Simulation summary

one C atom on free-standing single-layer 1H-WSe₂ with an opposite-face Se divacancy of minimal separation was studied in RPBE-D3(0) on r²SCAN+rVV10 geometries (remark: r2SCAN+rVV10 missed the one such barrier measured; bonds of the sheet break open; partly strain, at r2SCAN+rVV10's lattice constant), where its saddle-point energy for passage through the sheet relative to the isolated atom equals -7.50 eV. Within r²SCAN+rVV10, InSe monolayer, free-standing, with one top-side Se point vacancy and one Cs atom (remark: this method missed its lab check; may not be converged) is found to have a saddle-point energy for permeation relative to the free atom of 0.96 eV, an E_f of the penetration transition state (μ_Cs = bulk Cs) of 1.74 eV and an E_TS for penetration vs. adatom on the pristine sheet of 2.84 eV.